Computed values

Q: What does PBEsol, harmonic give for Ba4BiNTe [I4mm] (element: Ba)?
A: The Ba RMS thermal displacement per Cartesian direction at 298 K from PBEsol is 0.135 angstrom.